Calculated properties

Compound  Symmetry  Theory  Remark  Effective mass of electrons [m_0]
orthorhombic ordered In0.4Al0.6P0.4As0.6  Imm2  DFT-r2SCAN  -  0.38
monoclinic ordered W0.5Mo0.5S2  Pc  HSE06+D3  doubtful  0.62
trigonal Zr3S5Te  P31m  rVV10  -  0.64
GaAl2As2Sb  Imm2  r2SCAN+D3(BJ)-ATM  -  0.35